Computed values

- Ni₆Zn₂Al intermetallic (P6̄2m): r²SCAN mean net atomic charge of Ni from Bader analysis -0.40 e, mean net atomic charge of Zn from Bader analysis 0.22 e, mean net atomic charge of Al from Bader analysis 1.95 e
- LiFeMoO₄Cl (P2₁/m): r²SCAN+U shifted to the HSE06 gap RI (long-wavelength limit) 1.96, clamped-ion dielectric permittivity ε(∞) 3.86, index of refraction at 589 nm 2.03, birefringence Δn at long wavelengths 0.061, birefringence value (Δn) at λ = 589 nm 0.096, Abbe's number 16
- ordered ZnGe₀.₅Si₀.₅N₂ (P2₁): r²SCAN effective hole mass along a direction tilted 26° from the normal to the b–c plane 1.1 m₀, hole effective mass along [010] 2.3 m₀, effective mass of holes at 26° to the c-axis 3.6 m₀
- Ba₅Au₂O₂ (barium gold oxide) (C2/m): r²SCAN+rVV10 average interband contribution to Im(ε) in the 800–2500 nm range 19
- CH₂N₆O₂ (P1̄): r²SCAN+rVV10 shifted to the HSE06 gap refractive index at 589 nm in a direction 27° from the b axis 1.59, n(589 nm) nearly ⊥ ab 1.90, refractive index at 589 nm in a direction 18° from the a axis 2.03
- Y2CoPtSi4 (Amm2): r²SCAN (remark: metallic, and in good metals electrons carry most of the heat) bulk/shear modulus ratio 2.40, longitudinal elastic wave velocity (v_l) 5.62 km s⁻¹, transverse speed of sound 2.91 km s⁻¹, mean sound speed 3.26 km s⁻¹, θ_Debye 377 K, minimal lattice thermal conductivity (k_min) 0.96 W/m·K
- Ba₄PtAg intermetallic (C2/c): r²SCAN+rVV10 formation energy -0.37 eV atom⁻¹
- FeSb₃(PO₄)₆ (R3): r²SCAN+U G 48.6 GPa, E-modulus 119 GPa, Poisson's ratio 0.22, mass density 3.69 g/cm^3, hydrostatic bulk modulus 70.4 GPa, elastic anisotropy index Aᵁ 0.48